DFT results

LDA (VWN) predicts that neutral scandium on the palladium site in cubic AgPdSc$_{2}$ in Fm-3m (32 atoms per supercell) has a mean density of states in a window of roughly ±0.4 eV centred on E$_{F}$ of 0.969 states/eV per atom.
r²SCAN predicts that magnesium on the silver site in cubic AgBiSn in F-43m (1 out of 8) has a ΔE$_{sub}$ of -0.48 eV.
GGA-PBEsol predicts that tetragonal C$_{6}$Ta$_{2}$TiW$_{3}$ in P4mm has a mean density of states in a window of roughly ±0.4 eV centred on E$_{F}$ of 0.399 states/eV per atom.
r2SCAN+rVV10 gives orthorhombic BiIn$_{3}$Ni$_{2}$ in Fmm2 a cell volume per atom of 18.9 A^3/atom.
MACE-MPA-0 (machine-learned potential) predicts that tetragonal Al$_{2}$CuNi$_{2}$Pt in P4mm (remark: without LO-TO splitting) has a highest-frequency Γ mode without LO–TO splitting of 301 cm⁻¹.
HSE predicts that the (001) tetragonal SiW surface in P4/nmm (slab thickness = 11.2 Å) has a calculated band gap of 0.00 eV.
r²SCAN gives a neutral Se-on-Sn antisite (site 1 of 4) in ZrSn4S7Se3 in P3m1 (45-atom cell, from the pure elements) (remark: doubtful: it includes the strain energy of another functional's geometry) a formation enthalpy of 2.64 eV.
GGA-PBEsol predicts that rhombohedral Ga$_{3}$ZnZr$_{2}$ in R-3m has a mean density of states in a window of roughly ±0.4 eV centred on E$_{F}$ of 0.468 states/eV per atom.
rVV10 predicts that the (100) orthorhombic ordered PtGe$_{0.5}$Sn$_{0.5}$ surface in Pmmn (slab thickness = 7.9 Å) (remark: doubtful) has a mean density of states in a window of roughly ±0.2 eV centred on E$_{F}$ of 0.501 states/eV per atom.
SOGGA predicts that the neutral yttrium self-interstitial in hexagonal CaPd$_{6}$Y in P-6m2 (24 atoms per supercell) has a mean density of states in a window of roughly ±0.4 eV centred on E$_{F}$ of 0.402 states/eV per atom.
r2SCAN+SOC gives a neutral tellurium vacancy defect (site 1 of 4) in monoclinic ordered Zr$_{0.75}$Ti$_{0.25}$Te$_{2}$ in C2/m (24 atoms per supercell) a mean density of states in a window of roughly ±0.4 eV centred on E$_{F}$ of 0.474 states/eV per atom.
r²SCAN gives the (010) surface of Sr3Pd2As3 in Cmcm (11.2 Å film) a workfunction of 3.29 eV.
GGA-PBEsol predicts that the (100) surface of FePt2Ga in I4/mmm (7.8 Å film) has a workfunction of 4.93 eV.
r2SCAN+D3(BJ) predicts that the (11-20) surface of MgSc4PdCu2 in R-3m (4.7 Å film) (remark: doubtful: it includes the strain energy of another functional's geometry) has a surface energy σ of 1.46 J/m2.
GGA-PBEsol predicts that Al substituting for Mg in MgCdZn2O4 in P-42m (1 in 4) (remark: doubtful) has a ΔE$_{sub}$ of -0.96 eV.
GGA-PBEsol gives a neutral Li vacancy in LiBH4 in Ama2 (48-atom cell) (remark: doubtful) a total spin moment per cell of 0.333 μ_B and a maximum local spin moment of 0.022 μ_B.
DFT-LDA gives a neutral Sc vacancy (next to 1 As, 2 Se and 3 Te) in Sc6As2Te3Se in C2/m (36-atom cell, from the pure elements) (remark: doubtful: it includes the strain energy of another functional's geometry) a formation enthalpy of 1.65 eV.
HSE predicts that a neutral oxygen vacancy defect (2-fold site) in tetragonal BiFeO$_{4}$ in I4$_{1}$md (36-atom host supercell, chemical potentials taken from the elemental phases) (remark: doubtful: it includes the strain energy of another functional's geometry) has a formation enthalpy of 4.24 eV.
r2SCAN+D3(BJ)-ATM gives arsenic on the carbon site (4-fold site) in orthorhombic C$_{3}$GeSi$_{3}$Sn in Amm2 (1 out of 12) a ΔE$_{sub}$ of 1.49 eV.
GGA-PBEsol predicts that the (10-10) rhombohedral Co$_{2}$Ga$_{4}$IrNi surface in R-3m (slab thickness = 5.9 Å) has a total magnetic moment per atom of 0.01 μB per atom.
HISS predicts that the (010) monoclinic Pb$_{4}$Se$_{2}$SnTe$_{3}$ surface in C2/m (slab thickness = 4.4 Å) has a calculated E$_{g}$^dir of 1.906 eV.
GGA-PBEsol predicts that the (010) orthorhombic CoFe surface in Cmme (slab thickness = 5.9 Å) has a surface energy σ of 2.64 J/m2.
revTPSS predicts that cubic CaO$_{6}$RaSbSc in F-43m has a cell volume per atom of 13.8 A^3/atom.
r2SCAN+SOC predicts that the (11-20) hexagonal CNTa$_{2}$ surface in P-6m2 (slab thickness = 5.9 Å) has a mean density of states in a window of roughly ±0.2 eV centred on E$_{F}$ of 0.548 states/eV per atom.
SG4 gives copper on the palladium site in rhombohedral Ag$_{2}$BaGa$_{4}$Pd in R-3m (1 out of 4) a mean density of states in a window of roughly ±0.4 eV centred on E$_{F}$ of 0.407 states/eV per atom.
r²SCAN gives aluminum on the gallium site in hexagonal GaOSc$_{3}$ in P6$_{3}$/mmc (1 out of 6) a lattice constant a of 6.139 Å, a cell length c of 5.106 Å, an average distance from the dopant site to its 12 nearest neighbors of 3.085 Å and a per-atom volume change ΔV/V$_{0}$ of 0.548 %.
SevenNet-0 (machine-learned potential) gives a neutral tellurium vacancy defect (site 1 of 2) in monoclinic Cd$_{3}$Mg$_{3}$S$_{4}$Te$_{2}$ in Pm (48-atom host supercell, chemical potentials taken from the elemental phases) a formation enthalpy of 1.94 eV.
WC gives copper on the nickel site (next to 3 Sb) in hexagonal ordered LaNiSb$_{0.5}$P$_{0.5}$ in P-6m2 (1 out of 8) a mean density of states in a window of roughly ±0.4 eV centred on E$_{F}$ of 0.646 states/eV per atom.
HSEsol gives neutral silver on the gold site (5-fold site) in tetragonal AgAl$_{4}$Au$_{3}$La$_{2}$ in P-4m2 (30 atoms per supercell) a mean density of states in a window of roughly ±0.4 eV centred on E$_{F}$ of 0.440 states/eV per atom.
optB88-vdW gives orthorhombic AlCoCuNi in Pmmm a total magnetic moment per atom of 0.18 μB per atom.
rev-vdW-DF2 gives titanium on the tin site in paolovite (Pd$_{2}$Sn) (1 out of 8) (remark: doubtful: it includes the strain energy of another functional's geometry) a ΔE$_{sub}$ of -0.81 eV.
PET-MAD-S 1.6 (machine-learned potential) gives ruthenium on the sulfur site (3-fold site) in monoclinic AsS$_{2}$Sb$_{2}$ in C2/m (1 out of 12) (remark: doubtful: it includes the strain energy of another functional's geometry) a ΔE$_{sub}$ of 2.92 eV.